First-principles data

compound; system; functional; remark; core-level Zn 2p binding-energy shift (relative to its element's mean in the defect-free film, mean over 4 sites where that is Zn) [eV]; core-level Zn 2p binding-energy shift (relative to its element's mean in the defect-free film, lowest of 4 sites where that is Zn) [eV]; core-level Zn 2p binding-energy shift (relative to its element's mean in the defect-free film, highest of 4 sites where that is Zn) [eV]; scatter (1σ) of the core-level Zn 2p binding-energy shift (over 4 sites where that is Zn) [eV]
amorphous InGaZnO4 (cooled at 3 K/ps); nearest metal to an H on metal at an O vacancy holding two H (charge 0); LAK ΔSCF on r²SCAN geometries; "not checked against measurements; a learned potential made the glass"; 0.07; -0.07; 0.18; 0.11